DFT results

[r²SCAN+rVV10] orthorhombic Co1 Cu3 Ni4 (space group Cmmm, orthorhombic) (remark: doubtful: it includes the strain energy of another functional's geometry): enthalpy of formation = 0.06 eV atom⁻¹
[DFT-PBEsol] orthorhombic Ge1 Ir1 Ru3 Si2 Zr2 (space group Amm2, orthorhombic): density of electronic states g(E) within roughly 0.2 eV on either side of the Fermi level = 0.514 states/eV per atom
[DFT (r2SCAN)] orthorhombic Ag2 O2 Pd1 (space group Immm, orthorhombic), +1% biaxial strain in the (010) plane: longest Ag bond length in the first coordination shell = 2.262 Å, out-of-plane strain normal to (010) = -0.767 %
[DFT-PBEsol] hexagonal Co1 Hf6 Te2 (space group P6̄2m, hexagonal): lowest optical phonon frequency at Γ (imaginary shown as negative) = 79.67 1/cm
[DFT (r2SCAN)] LaFe4Al8 (space group I4/mmm), at 5 GPa: a = 8.759 Å, lattice parameter c = 4.944 Å, mass density = 5.062 g/cm3, average nearest-neighbor distance = 2.585 Å, mean distance d_avg of the 20 nearest atoms from the La site = 3.210 Å; vs experiment: LaFe4Al8 (ThMn12 type, I4/mmm) at ambient pressure: a = 8.82 Å (X-ray diffraction)
[HSE06+D3(BJ)] monoclinic Pt2 Se10 Sn1 V2 (space group Cm, monoclinic): magnetic moment per atom = 0.16 μB per atom
[SevenNet-l3i5 (machine-learned potential)] Sn4FeAl2O (space group P-3m1): lowest optical phonon frequency at Γ (imaginary shown as negative) = -312.4 1/cm
[DFT (r2SCAN)] monoclinic Hg1 Rb2 Se2 (space group C2/m, monoclinic): orientationally averaged effective hole mass (harmonic average) = 1.050 m_e
[DFT (LDA)] tetragonal Cd2 Mg1 O5 Zn2 (space group I4̄m2, tetragonal), +1.6% biaxial strain in the (001) plane: computed electronic band gap = 0.43 eV
[DFT-PBEsol] monoclinic Cd1 Li2 Te2 (space group P2₁/m, monoclinic), at 1.5 GPa: orientationally averaged effective hole mass (harmonic average) = 0.330 m_e
[GW (G0W0@PBE)] PbCd4Se5 (space group I-4): computed direct band gap = 2.536 eV
[DFT (r2SCAN)] tetragonal Pt3 Sc4 Zn1 (space group P4/mmm, tetragonal), -0.8% biaxial strain in the (001) plane: a = 3.308 Å, lattice parameter c = 12.96 Å, mass density = 9.719 g/cm3, average nearest-neighbor distance = 2.836 Å, minimum distance from Sc to its nearest neighbors = 2.826 Å, longest Sc bond length in the first coordination shell = 3.339 Å
[SOGGA] tetragonal Hf1 Nb1 Sb1 Zr1 (space group I4/mmm, tetragonal): density of electronic states g(E) within roughly 0.2 eV on either side of the Fermi level = 0.611 states/eV per atom
[SCAN+rVV10] tetragonal Co1 Mn1 N2 (space group I4̄2d, tetragonal): computed electronic band gap = 0.00 eV
[DFT (r2SCAN)] chalcopyrite AgInSe₂: computed electronic band gap = 0.37 eV; vs experiment: band gap = 1.24 eV (chalcopyrite)
[SCAN] orthorhombic Ag2 Cs2 Hf1 Se4 (space group C222, orthorhombic): enthalpy of formation = -1.14 eV atom⁻¹
[DFT-PBEsol] tetragonal Pd2 Pt1 V3 (space group P4/mmm, tetragonal), +0.8% uniaxial strain along [110]: density of electronic states g(E) within roughly 0.2 eV on either side of the Fermi level = 0.857 states/eV per atom, E_strain = 0.520 meV atom⁻¹, uniaxial stress (tension positive) = 1.462 GPa
[PBE+U] monoclinic La1 Ni1 O3 Rb1 (space group C2/m, monoclinic): mean atomic volume = 16.8 Å3/atom
[DFT (r2SCAN)] MoCu3S4 (space group P-43m): density of electronic states g(E) within roughly 0.4 eV on either side of the Fermi level = 0.371 states/eV per atom, spin polarization P close to the Fermi level = 81.80 %, max. atomic spin moment ms = 0.598 μ_B
[MACE-MPA-0 (machine-learned potential)] rhombohedral Cl6 Li1 Na1 Sn2 (space group R3, rhombohedral): elastic modulus C44 = 3.35 GPa, Hill-averaged Poisson ratio = 0.289, longitudinal wave speed cL in a polycrystal = 2.101 km s⁻¹, aggregate shear-wave velocity VS = 1.145 km s⁻¹, θD from elastic constants = 124.1 K
[DFT (r2SCAN)] monoclinic La1 O4 Rb2 Y1 (space group P2/m, monoclinic): orientationally averaged effective hole mass (harmonic average) = 1.147 m_e, G_Hill = 43.30 GPa, E_VRH = 109.8 GPa, Hill-averaged Poisson ratio = 0.268, longitudinal wave speed cL in a polycrystal = 5.119 km s⁻¹
[vdW-DF-C09] rhombohedral As1 In1 P1 Sb1 (space group R3m, rhombohedral) (remark: doubtful: the cells may differ in a second way, such as a distortion that only some of them made, so their differences needn't come from the stated change): density of electronic states g(E) within roughly 0.2 eV on either side of the Fermi level = 0.200 states/eV per atom, average Fermi velocity = 4.729 10⁵ m/s
[HSE12] tetragonal Ni4 S4 Ti1 (space group I4̄2m, tetragonal): density of electronic states g(E) within roughly 0.2 eV on either side of the Fermi level = 0.419 states/eV per atom
[GLLB-SC] monoclinic N (space group C2/c, monoclinic), at 2 GPa (remark: doubtful: the differences between the cells may be largely numerical noise or rounding): conduction-band effective mass = 2.71 m_e